TaCl$_{5}$ on hydroxylated bixbyite Y$_{2}$O$_{3}$(111) with 3.1 bridging OH per nm², coverage 0.52 per nm², reacted: split into TaCl4 (on O and Y) and Cl (on Y), 1 Ta-Cl bond opened by HSE06-D3//r2SCAN+rVV10 (remark: not checked against measurements; other products may be lower) → reactive adsorption energy from the gas (negative if exothermic) -5.08 eV
ClF3 adsorbed on hydroxylated monoclinic ZrO2(-111), with 4.5 bridging OH per nm², coverage 0.75 per nm², reacted: split into FCl (on O) and 2 × F (on Zr), 2 Cl-F bonds opened by r2SCAN+rVV10 (remark: not checked against measurements; other products may be lower) → reactive adsorption energy from the gas (negative if exothermic) -3.01 eV
SiH$_{2}$Cl$_{2}$ on clean Ir(111), coverage 0.98 per nm², reacted: split into SiCl2 (on Ir) and 2 × H (on Ir), 2 Si-H bonds opened by rev-vdW-DF2 (remark: the same calculation in r2SCAN+rVV10 missed its lab check) → reactive adsorption energy from the gas (negative if exothermic) -2.76 eV
adsorbed SiI$_{4}$ on amorphous HfO$_{2}$ at an OH coverage of 6.7 groups per nm², coverage 0.84 per nm², reacted: split into SiI3 (on O) and I (on Hf), 1 I-Si bond opened by r2SCAN+rVV10 (remark: not checked against measurements; one small patch, and a learned potential made the glass; other products may be lower) → reactive adsorption energy from the gas (negative if exothermic) -2.43 eV
InMe3 adsorbed on fluorinated wurtzite ZnO(10-10), with 11.9 F per nm², coverage 0.75 per nm², reacted: split into InC2H6 (on F and O) and CH3 (on Zn), 1 In-C bond opened by ωB97M-V//r2SCAN+rVV10 (remark: not checked against measurements; the surface is metastable, as it has a lower form; other products may be lower) → reactive adsorption energy from the gas (negative if exothermic) -1.75 eV
ZnEt2 adsorbed on bare AlN(10-10), coverage 0.59 per nm², reacted: split into ZnC2H5 (on N) and C2H5 (on Al), 1 Zn-C bond opened by ωB97M-V//r2SCAN+rVV10 (remark: not checked against measurements; other products may be lower) → reactive adsorption energy from the gas (negative if exothermic) -2.87 eV
SiBr$_{4}$ on clean TiN(100), coverage 0.86 per nm², reacted: split into SiBr3 (on Ti) and Br (on Ti), 1 Br-Si bond opened by rev-vdW-DF2 (remark: the same calculation in r2SCAN+rVV10 missed its lab check; other products may be lower) → reactive adsorption energy from the gas (negative if exothermic) -2.78 eV
F$_{2}$ on clean InP(110), coverage 0.68 per nm², reacted: split into F (on P) and F (on In), 1 F-F bond opened by r2SCAN+rVV10 (remark: this method missed its lab check) → reactive adsorption energy from the gas (negative if exothermic) -6.24 eV
SiH$_{4}$ on clean Ru(10$\bar{1}$0), coverage 1.09 per nm², reacted: split into SiH (on Ru) and 3 × H (on Ru), 3 Si-H bonds opened by RPBE (remark: the same calculation in r2SCAN+rVV10 missed its lab check) → reactive adsorption energy from the gas (negative if exothermic) -3.01 eV
MeOH adsorbed on bare β-Si3N4(0001), coverage 0.67 per nm², reacted: split into CH3O (on Si) and H (on N), 1 O-H bond opened by RPBE-D3//r2SCAN+rVV10 (remark: not checked against measurements; the surface is metastable, as it has a lower form) → reactive adsorption energy from the gas (negative if exothermic) -3.47 eV
adsorbed CF$_{2}$ on amorphous SiO$_{2}$ at an OH coverage of 4.1 groups per nm², coverage 0.69 per nm², reacted: its C on 1 O and 1 Si, inserted into a surface bond, and in the surface 1 Si-O bond opened by r2SCAN+rVV10 (remark: this method missed its lab check; one small patch, and a learned potential made the glass; the surface is metastable, as it has a lower form; other products may be lower) → reactive adsorption energy from the gas (negative if exothermic) -1.69 eV
SiCl4 adsorbed on bare Re(0001), coverage 0.95 per nm², reacted: split into SiCl3 (on Re) and Cl (on Re), 1 Si-Cl bond opened by r2SCAN+rVV10 (remark: this method missed its lab check; other products may be lower) → reactive adsorption energy from the gas (negative if exothermic) -3.03 eV
ZrCp(NMe2)3 adsorbed on Ge(100)-(2×1), with one Cl on each dimer atom, coverage 0.78 per nm², reacted: split into ZrC9H17N2Cl (with Cl from the surface, unbound) and C2H6N (on Ge), 1 Zr-N bond opened by r2SCAN+rVV10 (remark: not checked against measurements; other products may be lower) → reactive adsorption energy from the gas (negative if exothermic) -1.54 eV
WCl$_{5}$ on clean Mo(110), coverage 0.89 per nm², reacted: split into WCl (on Mo) and 4 × Cl (on Mo), 4 W-Cl bonds opened by r2SCAN+rVV10 (remark: this method missed its lab check; other products may be lower) → reactive adsorption energy from the gas (negative if exothermic) -8.46 eV
HBr adsorbed on bare Co(0001), coverage 1.19 per nm², reacted: split into Br (on Co) and H (on Co), 1 Br-H bond opened by rev-vdW-DF2 (remark: the same calculation in r2SCAN+rVV10 missed its lab check; other products may be lower) → reactive adsorption energy from the gas (negative if exothermic) -2.29 eV
SiH2(NHtBu)2 adsorbed on bare Si(100), with buckled dimers (p(2×2)), coverage 0.42 per nm², reacted: split into SiC8H21N2 (on Si) and H (on Si), 1 Si-H bond opened by RPBE-D3//r2SCAN+rVV10 (remark: the same calculation in r2SCAN+rVV10 missed its lab check; other products may be lower) → reactive adsorption energy from the gas (negative if exothermic) -2.83 eV